Computed values

At the DFT (r2SCAN) level, Sc2Rh5ZnGe2 (space group P4/mbm, no. 127) shows a volume-normalized absorption cross section of a small nanosphere in water (400–700 nm) of 16 μm²/μm³ and a volume-normalized absorption cross section of a small nanosphere in water (700–1350 nm) of 4.0 μm²/μm³. According to r2SCAN+U, PbCdMnF6 (space group P-31c, no. 163) has an enthalpy of formation of -2.63 eV/atom. According to DFT (r2SCAN), YFe2Al3 (space group Cmcm) has a volume per atom of 16.7 Å^3/atom. According to r2SCAN+rVV10, Mg2RhBi2 (space group I41/amd, no. 141) has a main component V_zz of the EFG tensor at Bi of -23.7 ×10²¹ V/m², an asymmetry parameter η of the Bi EFG tensor of 0.04, a Bi NQCC (absolute value) of 242 MHz and a highest Bi NQR frequency of 40.3 MHz. According to r2SCAN+rVV10, C19H12BrN3O2 (space group P-1, no. 2) has a convex hull distance ΔE_hull of 343 meV per atom, a crystal binding energy relative to isolated atoms of 5.29 eV/atom and a theoretical density of 1.64 g/cc. At the DFT (r2SCAN) level, Y8RuAu2 (space group C2/m, no. 12) shows an enthalpy of formation of -0.45 eV/atom. At the DFT (r2SCAN) level, CaB2C2 (space group P4/mbm, no. 127) shows an average atomic basin volume of calcium from Bader analysis of 12.1 Å^3, an average atomic basin volume of boron from Bader analysis of 3.5 Å^3 and an average atomic basin volume of carbon from Bader analysis of 17.1 Å^3. At the r2SCAN+rVV10 level, CsAgMnSe2 (space group I-4m2, no. 119) shows a largest local spin moment inside an integration sphere of 4.29 μ_B. According to DFT (r2SCAN), Na2InTiS4 (space group P2/m, no. 10) has a hole eff. mass (2° from a) of 2.4 mₑ, a hole effective mass along b of 3.0 mₑ and an effective hole mass along a direction tilted 2° from the normal to the a–b plane of 12 mₑ. At the DFT (r2SCAN) level, La2Cu6P3 (space group P-62m, no. 189) shows a density of states at the Fermi energy of 0.45 per eV per atom. At the DFT (r2SCAN) level, CoPdSi4 (space group R-3m) shows a closest Co–Si contact distance of 2.25 Å and a closest Pd–Si contact distance of 2.45 Å. At the r2SCAN+rVV10 shifted to the HSE06 gap level, Bi3TeBr7 (space group P3m1, no. 156) shows a n_⊥c (λ = 589 nm) of 2.75 and an index of refraction for c-polarized light (589 nm) of 2.63. According to r2SCAN+rVV10, CsCu2I3 (space group Cmcm, no. 63) has a bandgap pressure coefficient α_P of 57.7 meV/GPa, a calculated band-gap deformation potential dE_g/d ln V of -1.00 eV, a calculated volume deformation potential of the minimum direct band gap of -1.00 eV and a B of 17.3 GPa. At the DFT (r2SCAN) level, BaAuSnGe2 (space group I4mm, no. 107) shows a density of states at the Fermi energy of 0.24 per eV per atom. At the DFT (r2SCAN) level, Zn4Al (space group I4/m) shows a density of states at the Fermi energy of 0.28 per eV per atom. At the DFT (r2SCAN) level, TlSrLaCuO5 (space group P4mm, no. 99) shows an enthalpy of formation of -2.12 eV/atom. According to DFT (r2SCAN), NiPt5Sb (space group P4/mmm, no. 123) has a Ni-site μ_spin magnitude (incl. SOC) of 1.04 μ_B. According to DFT (r2SCAN), MnIr2 (space group Cm, no. 8) has a C11 of 453 GPa, a C12 of 138 GPa, a C13 of 171 GPa, a C22 of 487 GPa, a C23 of 146 GPa and a C33 of 421 GPa. According to hybrid DFT (HSE06), Ca2MgMoO6 (space group P21/c, no. 14) has a calculated bandgap energy of 3.94 eV. At the DFT (r2SCAN) level, ScIrAl (space group Pnma, no. 62) shows a DOS at E_F with SOC of 0.67 per eV per atom and a cohesive energy with SOC of 5.65 eV/atom. According to DFT (r2SCAN), K2GeF4 (space group Cmcm, no. 63) has an energy separation between the two highest valence bands of 1.70 eV. According to r2SCAN shifted to the HSE06 gap, AmCm3V4O16 (space group C222, no. 21) has a direct absorption edge (α = 1 μm⁻¹) of 3.14 eV, a calculated offset of the absorption onset above the band gap of 0.04 eV, a direct absorption edge (α = 10 μm⁻¹) of 5.22 eV, a direct absorption coefficient at 589 nm of 0.00 per μm and an ideal solar cell efficiency η (thickness L = 0.5 μm, direct absorption) of 1.0 %. According to DFT (r2SCAN), Tl2Mo9S11 (space group R-3) has an average net Bader charge per Tl atom of 0.69 e, an average net Bader charge per Mo atom of 0.96 e and an average net Bader charge per S atom of -0.91 e. At the hybrid DFT (HSE06) level, Co7(HPO4)4(PO4)2 (space group P-1, no. 2) shows a calculated smallest valence-to-conduction band separation at the same k-point of 4.51 eV. According to DFT (r2SCAN), Ni3SiP (space group Pmc21) has a main component V_zz of the EFG tensor at Si of 5.06 ×10²¹ V/m², an asymmetry parameter η of the Si EFG tensor of 0.41, a main component V_zz of the EFG tensor at P of -4.49 ×10²¹ V/m² and an asymmetry parameter η of the P EFG tensor of 0.98. At the DFT (r2SCAN) level, La2Rh2Ir3B4 (space group Fmmm, no. 69) shows an interband imaginary permittivity ε″ at 3 eV of 14 and an interband imaginary permittivity ε″ at 5 eV of 9.9. At the DFT (r2SCAN) level, Zr3CuAl3Si2 (space group P-62m, no. 189) shows a compression modulus of 136 GPa. At the DFT (r2SCAN) level, Li2YScPd2Sn2 (space group P-4m2, no. 115) shows an enthalpy of formation of -0.84 eV/atom. According to DFT (r2SCAN), Sr4Zn3 (space group R-3m) has a closest Sr–Zn contact distance of 3.30 Å. According to r2SCAN+rVV10, Y8SiAs3Te4 (space group R-3m, no. 166) has a calculated E_g (with SOC) of 0.00 eV. At the r2SCAN+rVV10 shifted to the HSE06 gap level, K4SrBr6 (space group R-3c, no. 167) shows a refractive index in the long-wavelength limit of 1.66, a clamped-ion dielectric permittivity ε(∞) of 2.77, an optical constant n at 589 nm of 1.69, an optical anisotropy Δn in the long-wavelength limit of 0.003, a birefringence at a wavelength of 589 nm of 0.003 and a reciprocal dispersive power of 36. At the DFT (r2SCAN) level, CaAgIn6 (space group Cmmm) shows a lightness (L*) of 93, a CIELAB a* of 0.00, a b* value of 1 and a CIELAB chroma of 1.